Simulation summary

When the reaction O-H* + Ru(EtCp)(NC4H4) → O-Ru(EtCp)* + pyrrole (Ru(EtCp)(NC4H4) = (ethylcyclopentadienyl)(pyrrolyl)ruthenium) at a full inhibitor layer of (dimethylamino)trimethylsilane (bound by SiMe3(NMe2) + H* → SiC3H9* + C2H7N; 2.8 per nm²) on non-crystalline SiO2 with 4.1 surface OH groups per square nanometer (1.45 nm² supercell) is calculated with r2SCAN+rVV10 (remark: one patch of a glass that a learned potential made; the slab has a lower form), the d(H–N) of the reacting pair at the TS is 1.25 Å, the d(Ru–O) of the reacting pair at the TS is 4.03 Å, the rTS(O–H), shortest of 3 reacting contacts is 0.97 Å, the longest of the 3 reacting O–H distances at the transition state is 2.50 Å, the d(Ru–N) of the reacting pair at the TS is 2.21 Å and the rTS(Ru–C), shortest of 4 reacting contacts is 2.17 Å.
When the reaction [C6H5N]H* + Zr(NMe2)4 → [C6H5N]Zr(NMe2)3* + HNMe2 (Zr(NMe2)4 = tetrakis(dimethylamido)zirconium) at a full inhibitor layer of aniline (bound by aniline + OH* → C6H6N* + H2O; 2.3 per nm²), less one molecule per cell, on hydroxylated m-ZrO2(-111) surface (4.5 bridging OH/nm²) (1.33 nm² supercell) is calculated with r2SCAN+rVV10, the smaller reactive H-N separation at the transition state is 1.27 Å, the longer reacting H-N distance at the transition state is 1.37 Å, the smaller reactive Zr-N separation at the transition state is 2.33 Å and the longer reacting Zr-N distance at the transition state is 2.40 Å.
We ran r2SCAN+rVV10 on the reaction [C6H5N]H* + Hf(NMe2)4 → [C6H5N]Hf(NMe2)3* + HNMe2 (Hf(NMe2)4 = tetrakis(dimethylamido)hafnium) at a full inhibitor layer of aniline (bound by aniline → C6H6N* + ½ H2; 3.7 per nm²) on clean (110) surface of copper (1.08 nm² supercell) (remark: an unconfirmed saddle) and found that its smaller reactive H-N separation at the transition state is 1.29 Å, its longer reacting H-N distance at the transition state is 1.31 Å, its smaller reactive Hf-N separation at the transition state is 2.18 Å and its longer reacting Hf-N distance at the transition state is 2.32 Å.
When the reaction O-H* + Hf(NMe2)4 → O-Hf(NMe2)3* + HNMe2 (Hf(NMe2)4 = tetrakis(dimethylamido)hafnium) at a full inhibitor layer of butyl(dimethylamino)dimethylsilane (bound by SiMe2(nBu)(NMe2) + H* → SiC6H15* + C2H7N; 2.5 per nm²) on non-crystalline HfO2 with 6.7 surface OH groups per square nanometer (1.19 nm² supercell) is calculated with r2SCAN+rVV10 (remark: a surface atom is drawn up, over an unknown barrier; an unconfirmed saddle; one patch of a glass that a learned potential made), the d(H–N) of the reacting pair at the TS is 1.38 Å, the d(Hf–O) of the reacting pair at the TS is 2.35 Å, the d(O–H) of the reacting pair at the TS is 1.16 Å and the d(Hf–N) of the reacting pair at the TS is 2.21 Å.